First-principles data

hydroxylated α-cristobalite SiO2(101) (single silanols, 4.9 OH/nm²), band of the O-H stretch of weakly hydrogen-bonded OH bonded to Si (one mode per cell) at the reacting site after the step O-H* + SiMe2(NMe2)2 → O-SiMe(NMe2)2* + CH4, 1.6 nm² supercell
functional: rev-vdW-DF2
remark: the product may have lower forms
mean bond distance of the stretching bonds: 0.978 Å